cubic BaMg3Au [Pm-3m]; r2SCAN; PDOS(EF) of barium 5d orbitals per eV per atom of Ba 0.58; PDOS(EF) of gold 5d orbitals per eV per atom of Au 0.029
hexagonal Cs2Mo3O9(SeO3) [P63]; r2SCAN; main component Vzz of the EFG tensor at Mo 7.56 ×10²¹ V/m²; electric field gradient asymmetry η at the molybdenum nucleus 0.32; Mo quadrupolar coupling constant CQ (absolute value) 4.02 MHz; maximum molybdenum nuclear quadrupole resonance (NQR) frequency 1.18 MHz; main component Vzz of the EFG tensor at Se -37.5 ×10²¹ V/m²; electric field gradient asymmetry η at the selenium nucleus 0.00
triclinic C30H30N2O16Y2 [P-1]; r2SCAN+rVV10; mean Bader charge on nitrogen atoms -1.31 e; mean Bader charge on hydrogen atoms 0.15 e; mean Bader charge on yttrium atoms 2.34 e; mean Bader charge on carbon atoms 0.46 e; mean Bader charge on oxygen atoms -1.28 e
tetragonal Sc2NiAl4Si2 [I4/mmm]; r2SCAN (remark: metallic, and in good metals electrons carry most of the heat); bulk modulus divided by modulus of rigidity 1.59; compressional wave velocity 7.57 km s⁻¹; vt 4.43 km s⁻¹; mean sound velocity vm 4.91 km s⁻¹; Debye temperature θD 575 K; minimal lattice thermal conductivity (k_min) 1.4 W/(m·K)
orthorhombic Zr2Cu2In [Cmmm]; r2SCAN; single-crystal elastic constant C44 63.0 GPa; single-crystal elastic constant C55 60.2 GPa; single-crystal elastic constant C66 81.1 GPa
trigonal BaSrMg2In2 [P-3m1]; r2SCAN; main component Vzz of the EFG tensor at Ba -3.20 ×10²¹ V/m²; electric field gradient asymmetry η at the barium nucleus 0.00; Ba quadrupolar coupling constant CQ (absolute value) 18.3 MHz; maximum barium nuclear quadrupole resonance (NQR) frequency 9.13 MHz; main component Vzz of the EFG tensor at Sr 1.89 ×10²¹ V/m²; electric field gradient asymmetry η at the strontium nucleus 0.00
orthorhombic Rh4Cu2B3 [Amm2]; r2SCAN; mean Bader charge on rhodium atoms -0.19 e; mean Bader charge on copper atoms 0.12 e; mean Bader charge on boron atoms 0.18 e
cubic Ti8ON7 [Fm-3m]; r2SCAN; 3d orbital population per Ti atom (occupied states) 2.5; occupied Ti 3d band centre relative to EF -3.98 eV; 2p orbital population per O atom (occupied states) 5.0; occupied O 2p band centre relative to EF -6.75 eV; 2p orbital population per N atom (occupied states) 4.2; occupied N 2p band centre relative to EF -5.66 eV
monoclinic Tl2MnPuCl8 [P2/m]; r2SCAN+U+rVV10; mean atomic volume 29.7 A^3/atom
triclinic C10H5ClO3 [P-1]; r2SCAN + SOC; valence-band spin-splitting energy 0.00 meV; valence-band spin-splitting constant 0.00 eV Å; spin splitting of the conduction band 0.00 meV; spin-splitting coefficient α for conduction electrons 0.00 eV Å
triclinic C10H10O5Pb [P-1]; r2SCAN+rVV10; mean Bader charge on lead atoms 1.51 e; mean Bader charge on hydrogen atoms 0.17 e; mean Bader charge on carbon atoms 0.31 e; mean Bader charge on oxygen atoms -1.27 e
cubic Hf6Ru7Ga16 [Fm-3m]; r2SCAN; density of states at the Fermi level 0.44 per eV per atom
tetragonal BaZn2Ge2 [I4/mmm]; r2SCAN; main component Vzz of the EFG tensor at Ba 5.10 ×10²¹ V/m²; electric field gradient asymmetry η at the barium nucleus 0.00; Ba quadrupolar coupling constant CQ (absolute value) 29.1 MHz; maximum barium nuclear quadrupole resonance (NQR) frequency 14.6 MHz; main component Vzz of the EFG tensor at Zn -1.81 ×10²¹ V/m²; electric field gradient asymmetry η at the zinc nucleus 0.00
monoclinic Li2TcO3 [C2/c]; HSE06; calculated direct gap Eg^dir 3.14 eV
orthorhombic Y2Au3Ga [Pmm2]; r2SCAN; PDOS(EF) of yttrium 4d orbitals per eV per atom of Y 0.68; PDOS(EF) of gold 5d orbitals per eV per atom of Au 0.060; PDOS(EF) of gallium 4s orbitals per eV per atom of Ga 0.044; PDOS(EF) of gallium 4p orbitals per eV per atom of Ga 0.45
orthorhombic Ca2CuRhN2 [Pmmm]; r2SCAN; Im ε_inter at ħω = 3 eV 7.5; Im ε_inter at ħω = 5 eV 3.6
tetragonal Cr2PaSbO8 [I-4m2]; r2SCAN+U; Cr-site μ_spin magnitude (incl. SOC) 1.51 Bohr magnetons; total spin magnetic moment with spin-orbit coupling 3.99 μB per formula unit
CuMoF6 [P-1]; r2SCAN+U shifted to the HSE06 gap; long-wavelength limit of the optical refractive index n∞ 1.75; electronic dielectric constant 3.08; refractive index at 589 nm 1.99; zero-frequency electronic birefringence Δn(0) 0.136; optical birefringence at 589 nm 0.466; threshold energy for direct absorption of 1 per micrometer 2.25 eV
Sr2Hf3S8 [C2/m]; r2SCAN+rVV10; bulk modulus divided by modulus of rigidity 2.80; compressional wave velocity 4.20 km s⁻¹; vt 2.07 km s⁻¹; mean sound velocity vm 2.32 km s⁻¹; Debye temperature θD 236 K; minimal lattice thermal conductivity (k_min) 0.54 W/(m·K)
monoclinic Pb2YbSbO6 [C2/m]; r2SCAN; effective hole mass along a direction tilted 16° from the normal to the a–b plane 2.3 m0; effective hole mass along a direction 16° from the a axis 4.0 m0; hole effective mass along the b axis 5.0 m0
hexagonal barium gallate [P6322]; r2SCAN; effective mass of holes in the a–b plane 18 m0; hole mass parallel to the c-axis 2.8 m0
orthorhombic OsSbAs [Pmn21]; r2SCAN shifted to the HSE06 gap; n (E ∥ a, λ = 589 nm) 4.39; refractive index along the b axis at 589 nm 5.13; refractive index along the c axis at 589 nm 4.44
C4H4CaO6 [C2/c]; HSE06; calculated energy gap 6.31 eV
tetragonal Ni3CuZn2 [P4/mmm]; r2SCAN; Im ε_inter at ħω = 3 eV 7.6; Im ε_inter at ħω = 5 eV 9.0